In the lab, ZnO (phase not stated) shows a band gap of 3.2 eV (near room temperature). We ran HSE06 on rock-salt ZnO and found that its calculated band gap E_g is 2.7 eV.

When NbSbF10 (P-1) is calculated with r2SCAN+rVV10, the enthalpy of formation is -2.9 eV/atom.

When the (011) surface of Nb5Ni2B5 (Cmcm) (no spin) is calculated with r²SCAN, the γ_surf is 3.4 J/m2.

When the (110) surface of Cu3Ge5P6 (I-43m) is calculated with r2SCAN+rVV10 (remark: may be polar), the γ_surf is 1.1 J/m2.

When the (110) surface of ScSbO4 (P2/c) is calculated with r²SCAN, the γ_surf is 1.5 J/m2.

We ran r²SCAN on the (10-11) surface of C40 NbGe2 and found that its γ_surf is 1.5 J/m2.

We ran r2SCAN+rVV10 on Mn3Al2Si4 (I4/mmm) (remark: the magnetic order is undecided) and found that its net magnetization is 0.1 μB/atom.

When alpha-BiB3O6 (C2) (temperature: 300) is calculated with HSE06, the lattice thermal conductivity along the most conductive direction at 300 K from the Boltzmann transport equation with HSE06 is 7.33 W/m-K, the isotropic average of κ_l at 300 K in the absence of isotopic disorder (HSE06 Boltzmann transport calculation) is 4.13 W/m-K, the fraction of the scattering of heat-carrying phonons arising from four-phonon (4ph) processes in an HSE06 Boltzmann transport calculation at 300 K is 24.7 %, the thermal-conductivity-weighted median phonon mean free path at 300 K from HSE06 BTE calculations is 14.0 nm, the phonon thermal conductivity along a at 300 K from the BTE with HSE06 force constants is 6.99 W/m-K and the lattice contribution to the thermal conductivity along b at 300 K (Boltzmann transport, HSE06 hybrid functional) is 3.39 W/m-K.

When ScVC2 (P-6m2) is calculated with phonons alone in r2SCAN, at 300 K, the electronic mean free path ℓ at T = 300 K from r²SCAN, with any spin–orbit coupling correction included is 9.8 nm and the intrinsic (phonon-limited) resistivity ρ at 300 K is 13.78 μΩ cm.

We ran r²SCAN on Ra2Pd2Au (Cmcm) and found that its average volume per atom is 31 A^3/atom.

We ran r2SCAN0 on Y2W3O12 (C2/c) and found that its calculated band gap E_g is 7.0 eV.

We ran perturbation theory (r2SCAN) on BaAgSb (P6_3/mmc) (temperature: 900, bands: hse06, carriers: holes, doping: 19) and found that its ε_∞ used in AMSET is 12.5.

When AgBiO2 (C2/c) is calculated with r2SCANh, the calculated band gap E_g is 2.0 eV.

We ran r²SCAN on Ti3Pd2CuO (Fd-3m) and found that its D_calc is 7.75 g/cm^3, its ΔE vs. competing phases is 75 meV atom⁻¹, its cohesive energy is 5.23 eV/atom and its DOS(E_F) is 0.75 per eV per atom.

We ran Boltzmann equation in PET-MAD, on a structure that the potential relaxed and DFT didn't on Li2Si2O5 (Pmmn) (temperature: 300) and found that its mean phonon thermal conductivity κ_ph at 300 K from the Peierls-Boltzmann equation with a learned interatomic potential is 22.70 W/m-K, its lattice thermal conductivity along the most conductive direction at 300 K from the Boltzmann transport equation with a machine-learned potential is 47.97 W/m-K, its phonon thermal conductivity κ_ph in the direction where it is lowest, from the Boltzmann equation with an ML potential at 300 K is 9.17 W/m-K, its max-to-min anisotropy ratio of the phonon thermal conductivity at 300 K from BTE calculations with a machine-learned force field is 5.23, its average isotopically pure lattice thermal conductivity at 300 K (BTE, machine-learning potential) is 23.14 W/m-K and its MLIP-predicted mean relative line width of the phonon modes at 300 K from the Peierls-Boltzmann equation is 1.14 %.

When K7NaNb8O16F16 (Pm) is calculated with r2SCANh, the calculated band gap with SOC is 3.81 eV and the ΔE vs. competing phases is 30 meV atom⁻¹.

We ran r²SCAN on the (021) surface of MnGeO4 (Pmn2_1) (remark: may be polar) and found that its γ_surf is 1.2 J/m2.

We ran r²SCAN on the (100) surface of SrPd2Al2 (I4/mmm) and found that its γ_surf is 1.0 J/m2.

When Bi3Al5O12 (Ia-3d) is calculated with r²SCAN, the net magnetization is 0.0 μB/atom.

We ran r²SCAN on the (01-13) surface of NaYCd2S4 (P-3m1) and found that its γ_surf is 0.6 J/m2.

When FeV3O8 (Amm2) is calculated with derived from displacements and Berry phases for the dielectric response (r2SCAN+U), the average frequency of the IR-active modes is 270 1/cm.

When Fe5Co5Al6Si4 (P4/m) is calculated with r²SCAN, the largest atom-resolved magnetic moment is 0.43 μB, the net magnetization is 0.01 T and the magnitude of the spin polarisation of the Fermi-level density of states is 11 %.

When Li3PtGe2 (I4_1/amd) is calculated with isotropic Eliashberg theory in PBEsol, the T_c (isotropic Migdal–Eliashberg) is 0.8 K.

In experiments on Ba(IO3)2 (C2/c), the formation enthalpy is -997.5 kJ/mol (298 K). When Ba(IO3)2 (C2/c) is calculated with r²SCAN, the enthalpy of formation is -1.1 eV/atom.